{"formula": "HfVSe2Te2", "case": "sheet", "xc": "DFT (LDA)", "near-Fermi-level density of states (DOS, window half-width ≈ 0.2 eV) [states/eV per atom]": 0.591, "DOS spin polarization near EF [%]": 68.08, "highest spin magnetic moment among all atomic sites [Bohr magnetons]": 1.266}